DFT results

BiSb3Se6 (P21/m); HSE06 hybrid DFT; E_f: -0.28 eV per atom
Ta5Ru7 (P-3m1); PET-OMat-S (machine-learned potential); E_f: -0.13 eV per atom
YZrCoNiAl (Pmm2); DFT (PBEsol); E_f: -0.46 eV per atom
Ca2AgGaN (P21/m); r2SCAN meta-GGA; E_f: -0.62 eV per atom
VCr3Rh20 (Fmm2); r2SCAN+rVV10; E_f: -0.08 eV per atom
Ba4InO (I41/a); mBEEF (remark: doubtful: it includes the strain energy of another functional's geometry); E_f: -1.10 eV per atom
VW8 (I4/mmm); SOGGA (remark: doubtful: it includes the strain energy of another functional's geometry); E_f: -0.04 eV per atom
La2BiTe (R-3m); MACE-MPA-0 (machine-learned potential); E_f: -1.37 eV per atom